First-principles data

Formula, Case, Functional, Remark, Result
gaseous TiCl3(SMe), name: trichloro(methanethiolato)titanium, G0W0@ωB97X-D3(BJ)//ωB97X-D3(BJ), not checked against measurements, "negative of the energy of occupied level 1 relative to vacuum, counted from the highest, degenerate levels grouped 10.0 eV; negative of the energy of occupied level 2 relative to vacuum, counted from the highest, degenerate levels grouped 11.1 eV; negative of the energy of occupied level 3 relative to vacuum, counted from the highest, degenerate levels grouped 11.7 eV; negative of the energy of occupied level 4 relative to vacuum, counted from the highest, degenerate levels grouped 12.1 eV; negative of the energy of occupied level 5 relative to vacuum, counted from the highest, degenerate levels grouped 12.7 eV; negative of the energy of occupied level 6 relative to vacuum, counted from the highest, degenerate levels grouped 13.2 eV"
gaseous CHCl3, name: trichloromethane, G0W0@ωB97X-D3(BJ)//ωB97X-D3(BJ), -, "negative of the energy of occupied level 1 relative to vacuum, counted from the highest, degenerate levels grouped 11.6 eV; negative of the energy of occupied level 2 relative to vacuum, counted from the highest, degenerate levels grouped 12.1 eV; negative of the energy of occupied level 3 relative to vacuum, counted from the highest, degenerate levels grouped 13.0 eV; negative of the energy of occupied level 4 relative to vacuum, counted from the highest, degenerate levels grouped 16.2 eV; negative of the energy of occupied level 5 relative to vacuum, counted from the highest, degenerate levels grouped 17.3 eV"